DFT results

| Formula | Space group | Case | Theory | Ru–As nearest-neighbour bond length for charge -2 [angstrom] | Ru off-site displacement, q = -2 [angstrom] |
|---|---|---|---|---|---|
| ordered In0.25Al0.75As | P-43m, cubic | point defect Ru_{In}, ordered alloy | HSE06 hybrid DFT | 2.46 | 0.00 |